Simulation summary

cubic boron nitride, Be–Be defect pair (Be(B)–Be(B)), charge -1, spin 1/2, about C2v symmetry, nucleus: Be with 4 N at 1.63 to 1.69 Å, part of the defect, 1.69 Å from the atom with the most spin, mean of 2 alike by DD-PBE0 on HSE06 geometries → ⁹Be isotropic hyperfine interaction constant a 3.20 MHz, ⁹Be anisotropic hyperfine parameter b (A∥ = a + 2b) -1.59 MHz, ⁹Be quadrupole coupling constant 0.76 MHz, N↑ − N↓ in the atom's Voronoi cell 0.026 electrons
A-type lanthana, N–Sr defect pair (N(O)–Sr(La)), charge +3, spin 1/2, on the O site with 4 La at a mean 2.39 Å, about C1 symmetry, nucleus: Sr with 7 O at 2.42 to 2.86 Å and 1 N at 2.66 Å, part of the defect, 2.66 Å from the atom with the most spin by HSE (remark: the isotropic part lacks core polarization) → strontium-87 Fermi-contact hyperfine coupling -3.09 MHz, ⁸⁷Sr anisotropic hyperfine coupling b (A∥ = a + 2b) -0.46 MHz
tetragonal perovskite BTO, Sc substituting for Ba by r2SCAN with HSE06 band edges (remark: the perfect host is probably unstable at 0 K; a further charge may be stable; this method missed its lab check) → most positive thermodynamically stable charge state 1 e, lowest stable charge state 0.00 e
W (space group Im-3m), randomly placed Nb atoms on W sites, 12.0 per 100 lattice sites by r2SCAN on PBEsol geometries → approximate W share of the projected DOS at the Fermi level 88 %, approximate Nb share of the projected DOS at the Fermi level 12 %